According to PBE, cobalt-site palladium (next to 5 Co, 2 Ge, 3 Ni and 3 Si) in Co<sub>3</sub>NiSiGe (Pm) (8.33% Pd doping) has a D(E) averaged from about 0.4 eV below to about 0.4 eV above E<sub>F</sub> of 0.822 states/eV per atom, a degree of spin polarisation around E<sub>F</sub> of -28.45 %, a total spin moment m<sub>s</sub> of the cell of 6.143 μB and a maximum local spin moment of 0.768 μB.

At the PBE level, neutral interstitial titanium in titanium disulfide (TiS<sub>2</sub>) (P-3m1) (27-atom supercell) shows a D(E) averaged from about 0.4 eV below to about 0.4 eV above E<sub>F</sub> of 0.394 states/eV per atom.

At the vdW-DF-cx level, TiNbSi<sub>4</sub> (Amm2) shows a D(E) averaged from about 0.4 eV below to about 0.4 eV above E<sub>F</sub> of 0.410 states/eV per atom.

According to PBEsol, oxygen-site arsenic (next to 1 Hf and 2 Ru) in HfRu<sub>2</sub>IrO<sub>8</sub> (Immm) (sublattice concentration 1/16) has a D(E) averaged from about 0.4 eV below to about 0.4 eV above E<sub>F</sub> of 0.518 states/eV per atom.

At the r2SCAN level, a neutral Ag vacancy in Au3Ag (C2/m) (36-atom cell) shows a D(E) averaged from about 0.4 eV below to about 0.4 eV above E<sub>F</sub> of 0.276 states/eV per atom.

At the r2SCAN+rVV10+SOC level, Ta<sub>2</sub>NbC<sub>3</sub> (P-3m1) shows a D(E) averaged from about 0.4 eV below to about 0.4 eV above E<sub>F</sub> of 0.307 states/eV per atom.

According to LDA, SrHfSb2 (R-3m) has a D(E) averaged from about 0.4 eV below to about 0.4 eV above E<sub>F</sub> of 0.267 states/eV per atom.

At the LDA level, KNa<sub>3</sub>Ga<sub>6</sub> (I4mm) shows a D(E) averaged from about 0.4 eV below to about 0.4 eV above E<sub>F</sub> of 0.149 states/eV per atom and a maximum zone-centre phonon frequency ω<sub>max</sub> of the modelled cell of 322.1 1/cm.

At the PBEsol level, Si<sub>3</sub>C<sub>2</sub> (Cm) shows a D(E) averaged from about 0.4 eV below to about 0.4 eV above E<sub>F</sub> of 0.162 states/eV per atom.

According to r2SCAN+D4, a neutral O interstitial in CaSb2 (Cmcm) (30-atom cell) has a D(E) averaged from about 0.4 eV below to about 0.4 eV above E<sub>F</sub> of 0.238 states/eV per atom.

At the PBEsol level, lead on a lattice site in copper (Cu) (sublattice concentration 1/27) shows a D(E) averaged from about 0.4 eV below to about 0.4 eV above E<sub>F</sub> of 0.308 states/eV per atom.

At the LDA level, CsAgF<sub>3</sub> (I4/mcm) shows a D(E) averaged from about 0.4 eV below to about 0.4 eV above E<sub>F</sub> of 0.246 states/eV per atom.

According to rev-vdW-DF2, NbMoS2Se2 (P-6m2) (remark: doubtful) has a D(E) averaged from about 0.4 eV below to about 0.4 eV above E<sub>F</sub> of 0.429 states/eV per atom.

At the PBEsol level, ZrTi2N3 (P-3m1) shows a D(E) averaged from about 0.4 eV below to about 0.4 eV above E<sub>F</sub> of 0.369 states/eV per atom.

According to PBEsol, IrPdGe (P4/nmm) has a D(E) averaged from about 0.4 eV below to about 0.4 eV above E<sub>F</sub> of 0.717 states/eV per atom.

At the PBEsol level, Se substituting for N in TaNbCN (P3m1) (25% Se) (remark: doubtful: the average over energy may be far from the value at the Fermi level itself, and can even change the other way) shows a D(E) averaged from about 0.4 eV below to about 0.4 eV above E<sub>F</sub> of 0.452 states/eV per atom.